Simulation summary

1. O vacancy holding two H in amorphous In-Ga-Zn oxide (In:Ga:Zn = 1:1:2), 8 sampled sites that can trap electrons, Fermi level at the conduction band minimum: r²SCAN (remark: a learned potential made the glass; not checked against measurements) share of sites whose stable charge is +2 100 %
2. missing oxygen atom in amorphous In-Zn oxide with an In-to-Zn atomic ratio of 5:1, 21 sampled sites that can trap electrons, Fermi level at the conduction band minimum: HISS (remark: a learned potential made the glass; not checked against measurements) share of sites whose stable charge is +2 52 %, share of sites whose stable charge is 0 48 %
3. an O vacancy in amorphous Ga-Zn oxide (Ga:Zn = 1:2), 28 sampled sites that can trap electrons, Fermi level at the conduction band minimum: r²SCAN (remark: a learned potential made the glass; not checked against measurements) share of sites whose stable charge is +2 61 %, share of sites whose stable charge is 0 39 %
4. O vacancy holding two H in amorphous In-Ga oxide (In:Ga = 2:1), 7 sampled sites that can trap electrons, Fermi level at the conduction band minimum: HSE06 (relaxed in HSE06) (remark: a learned potential made the glass; not checked against measurements) share of sites whose stable charge is +2 100 %
5. an O vacancy holding two H in amorphous In-Ga-Zn oxide (In:Ga:Zn = 1:2:1), 8 sampled sites that can trap electrons, Fermi level at the conduction band minimum: HSE06 (relaxed in HSE06) (remark: a learned potential made the glass; not checked against measurements) share of sites whose stable charge is +2 100 %
6. O vacancy holding two H in amorphous In-Ga-Zn oxide (In:Ga:Zn = 2:3:1), 8 sampled sites that can trap electrons, Fermi level at the conduction band minimum: HSE06 (relaxed in HSE06) (remark: a learned potential made the glass; not checked against measurements) share of sites whose stable charge is +2 100 %
7. O vacancy holding two H in amorphous In-Zn oxide (In:Zn = 2:1), 8 sampled sites that can trap electrons, Fermi level at the conduction band minimum: HSE06 (remark: a learned potential made the glass; not checked against measurements) share of sites whose stable charge is +2 100 %
8. an O vacancy holding two H in amorphous In-Ga-Zn oxide (In:Ga:Zn = 3:1:2), 7 sampled sites that can trap electrons, Fermi level at the conduction band minimum: HSE06 (remark: a learned potential made the glass; not checked against measurements) share of sites whose stable charge is +2 100 %
9. O vacancy holding two H in amorphous In-Ga oxide (In:Ga = 1:5), 8 sampled sites that can trap electrons, Fermi level at the conduction band minimum: HSE06 (relaxed in HSE06) (remark: a learned potential made the glass; not checked against measurements) share of sites whose stable charge is +2 62 %, share of sites whose stable charge is 0 38 %
10. V_O in a-In-Ga-Zn-O (In:Ga:Zn = 3:2:1), 28 sampled sites that can trap electrons, Fermi level at the conduction band minimum: HSE06 (relaxed in HSE06) (remark: a learned potential made the glass; not checked against measurements) share of sites whose stable charge is +2 68 %, share of sites whose stable charge is 0 32 %
11. missing oxygen atom in amorphous In-Zn oxide with an In-to-Zn atomic ratio of 1:3, 27 sampled sites that can trap electrons, Fermi level at the conduction band minimum: r²SCAN (remark: a learned potential made the glass; not checked against measurements) share of sites whose stable charge is +2 100 %
12. O vacancy holding two H in amorphous In-Zn oxide (In:Zn = 1:5), 6 sampled sites that can trap electrons, Fermi level at the conduction band minimum: HSE06 (remark: a learned potential made the glass; not checked against measurements) share of sites whose stable charge is +2 100 %